Computed values

compound; case; method; remark; bond dissociation energy at 0 K [eV]
gas-phase dissociation TiCl2(OMe)2 → TiCl2(OMe) + OCH3; -; CCSD(T)//ωB97X-D3(BJ); "not checked against measurements; some of this molecule's thresholds have a large triples correction"; 4.24
gas-phase dissociation Hf(NMe2)3(O2CH) → Hf(NMe2)3 + O2CH; -; ωB97M-V//ωB97X-D3(BJ); not checked against measurements; 6.05
cleavage of the Cr(CO)3(OH2)–CO bond in gas-phase Cr(CO)4(OH2); -; ωB97M-V//ωB97X-D3(BJ); not checked against measurements; 1.39
gas-phase dissociation SbH2(OtBu) → SbH2 + OtBu; -; B2GP-PLYP-D3(BJ)//ωB97X-D3(BJ); not checked against measurements; 2.79
gas-phase dissociation Ir(iPr-amd)(C2H4) → Ir(C2H4) + iPr-amd; iPr-amd: N,N'-diisopropylacetamidinato; ωB97M-V//ωB97X-D3(BJ); not checked against measurements; 3.73
loss of the hmds ligand from gas-phase MoCl5(hmds) to give MoCl5; hmds: bis(trimethylsilyl)amido; B2GP-PLYP-D3(BJ)//ωB97X-D3(BJ); "not checked against measurements; the double hybrid and the other functionals disagree"; 2.16
gas-phase dissociation SeCl(NEt2) → SeCl + NEt2; -; CCSD(T)//ωB97X-D3(BJ); not checked against measurements; 2.39
gas-phase dissociation Ag(Me-amd) → Ag + Me-amd; Me-amd: N,N'-dimethylacetamidinato; CCSD(T)//ωB97X-D3(BJ); not checked against measurements; 2.02